Simulation summary

When PbHgSSe in Pmm2 is calculated with PET-OMat-S (machine-learned potential), the formation energy is -0.24 eV atom⁻¹.
We ran SevenNet-l3i5 (machine-learned potential) on trirutile magnesium tantalate and found that its formation energy is -2.86 eV atom⁻¹.
When CdIn4As4Se in R3m is calculated with PBE+D3(BJ) (remark: doubtful: it includes the strain energy of another functional's geometry), the formation energy is -0.22 eV atom⁻¹.
When PbSi2N4 in P21/m is calculated with PET-OMAD-S (machine-learned potential), the formation energy is -0.36 eV atom⁻¹.
We ran PBE+D3(BJ) on ZrSSe in P21/m and found that its formation energy is -1.50 eV atom⁻¹.
We ran PW91 on BaH2 in Pnma and found that its formation energy is -0.67 eV atom⁻¹. Experiment gives it a formation enthalpy of -40.9 kcal/mol, or -0.591 eV/atom (298 K).
We ran SevenNet-l3i5 (machine-learned potential) on CoCuAl5 in Cm and found that its formation energy is -0.30 eV atom⁻¹.
When ordered Hg0.5Zn0.5S in P-6m2 is calculated with DFT (PBE) (remark: doubtful: it includes the strain energy of another functional's geometry), the formation energy is -0.28 eV atom⁻¹.